Simulation summary

We ran a collision-limit estimate on r²SCAN-D4//PBE0-D3(BJ) on the gas-phase reaction SeCl(OtBu) → SeCl + OtBu (remark: not checked against measurements) and found that its log10(k∞,max/s⁻¹) at 200 °C is -6.2, its log10(k∞,max/s⁻¹) at 300 °C is -1.9 and its log10(k∞,max/s⁻¹) at 400 °C is 1.2. We ran a collision-limit estimate on PBE0-D3(BJ) on the gas-phase reaction Sr(mmp)2 → Sr(mmp) + mmp (mmp: 1-methoxy-2-methyl-2-propoxo) (remark: not checked against measurements) and found that its log10(k∞,max/s⁻¹) at 200 °C is -24.7, its log10(k∞,max/s⁻¹) at 300 °C is -16.7 and its log10(k∞,max/s⁻¹) at 400 °C is -11.2.